We ran r2SCAN ΔSCF on HSE06 geometries on a Si atom (bonded to 3 Si at 2.38 to 2.41 Å; 0.0 Å from the defect's centre; 0.5 Å into the Si0.75Ge0.25 from the interface) at a Si dangling bond (backed by three Si) (charge -1; 0.5 Å into the Si0.75Ge0.25 from the interface) in a stack of SiO$_2$/strained-Si$_{0.75}$Ge$_{0.25}$(001) (in-plane lattice constant of Si) (remark: atoms' shifts narrowly missed their lab check; one small model of the interface; the alloy is an ordered stand-in; the frozen core made Si's shifts 12% too large in test molecules) and found that its core-level Si 2p binding-energy shift (relative to the mean line inside the Si0.75Ge0.25 without the defect) is -1.36 eV.
We ran harmonic transition-state theory on r2SCAN+rVV10//rev-vdW-DF2 on the reaction Ni(CH3NC(CH3)NCH2)* → Ni* + CH3NC(CH3)NCH2* on Al-terminated Ni2Al3(10-11) (remark: the same calculation in rev-vdW-DF2 missed its lab check on barriers; the saddle has no imaginary mode on a rigid slab) and found that its log10 of the forward rate constant in s⁻¹ (200 °C) is 4.2, its log10 of the forward rate constant in s⁻¹ (300 °C) is 5.6 and its log10 of the forward rate constant in s⁻¹ (400 °C) is 6.6.
When an O atom (bonded to 3 In and 1 Ga; to 2 In and 1 Ga without the defect; 2.61 Å from the defect) at an O vacancy holding two H (charge 0; as two H on metals; the missing O was bonded to 3 In and 1 Ga; nearest metals Ga at 2.1 Å, In at 2.2 Å, In at 2.2 Å, In at 2.3 Å and In at 3.6 Å) in amorphous In-Ga-O with In:Ga = 3:1 is calculated with LAK on r2SCAN geometries (remark: such values missed their lab check; a learned potential made the glass), the quadrupole coupling C_Q of ¹⁷O is 3.05 MHz.
When Y on Zr's site next to Y on Zr's site in ZrSiO4 in I41/amd (charge -1, spin 1/2, about Cs symmetry, nucleus: O with 1 Si at 1.60 Å and 2 Zr at 2.15 to 2.30 Å, 2.65 Å from the atom with the most spin, mean of 2 alike) is calculated with r2SCAN on HSE06 geometries (remark: in a test radical the isotropic part was over 25% off the all-electron value), the isotropic ¹⁷O hyperfine coupling a is -5.38 MHz and the axial ¹⁷O hyperfine coupling b (A∥ = a + 2b) is -9.92 MHz.